Simulation summary

## monoclinic GaIn3SeS3 [Pm], ε_biax = -2% in the (001) plane
DFT (r2SCAN) results
remark: without LO-TO splitting
highest Γ-point phonon frequency: 343 cm^-1